Calculations on an O atom (bonded to 4 Zn; 2.75 Å from the defect) at an O vacancy holding one H (charge -1; as H on metal; the missing O was bonded to 4 Zn; nearest metals Zn at 1.9 Å, Zn at 2.0 Å, Zn at 2.1 Å, Zn at 2.2 Å and Zn at 3.4 Å) in amorphous Ga-Zn oxide (Ga:Zn = 1:5) with r²SCAN (remark: such values missed their lab check; a learned potential made the glass; it may ionize in a larger cell; metals trap two of the electrons, and in HSE06 such forms are almost never as stable as charge +1) yield a ¹⁷O C_Q of 1.66 MHz and an EFG asymmetry parameter η of 0.87.
With HSE06 on r²SCAN geometries, we obtain for an O atom (bonded to 2 Ga and 1 Zn; 2.82 Å from the defect) at interstitial H (charge -1; as a hydroxyl; nearest metals Ga at 2.2 Å, Zn at 2.4 Å, Zn at 2.5 Å, Ga at 2.5 Å and Zn at 2.6 Å) in amorphous In-Ga-Zn-O (In:Ga:Zn = 1:2:1) (remark: such values missed their lab check; a learned potential made the glass; metals trap two of the electrons, and in HSE06 such forms are almost never as stable as charge +1; includes a lasting rearrangement of the glass) a ¹⁷O C_Q of 5.58 MHz.
Calculations on an O atom (bonded to 1 Ga and 2 Zn; to 2 Ga and 1 Zn without the defect; 2.36 Å from the defect) at an O vacancy (charge +2; the missing O was bonded to 2 Ga and 1 Zn; nearest metals Ga at 1.6 Å, Ga at 2.0 Å, Zn at 2.0 Å, Zn at 3.0 Å and Zn at 3.4 Å) in amorphous oxide of Ga and Zn in the atomic ratio 1:1 with LAK on r²SCAN geometries (remark: such values missed their lab check; a learned potential made the glass; includes a lasting rearrangement of the glass) yield a ¹⁷O C_Q of 4.48 MHz.
With HSE06 on r²SCAN geometries, we obtain for an O atom (bonded to 2 In and 1 Ga at 1.88 to 2.20 Å) in amorphous oxide of In and Ga in the atomic ratio 1:5 (defect-free, melt-quenched sample 6) (remark: such values missed their lab check; a learned potential made the glass) a ¹⁷O C_Q of 6.37 MHz.
Calculations on an O atom (bonded to 3 In and 1 Zn; 3.57 Å from the defect) at interstitial H (charge +1; as a hydroxyl; nearest metals In at 2.6 Å, In at 2.8 Å, In at 2.9 Å, In at 2.9 Å and In at 3.1 Å) in amorphous In-Zn oxide (In:Zn = 5:1) with r²SCAN (remark: such values missed their lab check; a learned potential made the glass) yield a ¹⁷O C_Q of -2.32 MHz and an EFG asymmetry parameter η of 0.51.
Calculations on an O atom (bonded to 3 Ga; 2.97 Å from the defect) at an O vacancy (charge +2; the missing O was bonded to 3 Ga; nearest metals Ga at 2.3 Å, Ga at 2.3 Å, Ga at 2.9 Å, Zn at 3.0 Å and Ga at 3.0 Å) in amorphous In-Ga-Zn-O (In:Ga:Zn = 1:4:1) with LAK on r²SCAN geometries (remark: such values missed their lab check; a learned potential made the glass; includes a lasting rearrangement of the glass) yield a ¹⁷O C_Q of 5.60 MHz.
With HSE06 on r²SCAN geometries, we obtain for an O atom (bonded to 2 In and 2 Zn at 2.00 to 2.19 Å) in amorphous In-Ga-Zn oxide (In:Ga:Zn = 2:1:3) (defect-free, quenched sample 7) (remark: such values missed their lab check; a learned potential made the glass) a ¹⁷O C_Q of -3.23 MHz.
With HSE06 on r²SCAN geometries, we obtain for an O atom (bonded to 2 In and 1 Ga; to 3 In and 1 Ga without the defect; 3.31 Å from the defect) at an O vacancy with one H 2.8 Å away (charge -1; as H on metal; the missing O was bonded to 4 In; the metals nearest to the vacant site are In at 1.7 Å, In at 2.0 Å, In at 2.2 Å, In at 2.4 Å and Ga at 3.4 Å) in amorphous In-Ga-Zn oxide (In:Ga:Zn = 3:2:1) (remark: such values missed their lab check; a learned potential made the glass; it may ionize in a larger cell; metals trap two of the electrons, and in HSE06 such forms are almost never as stable as charge +1; the sign means little, as η is near 1) a ¹⁷O C_Q of 3.09 MHz.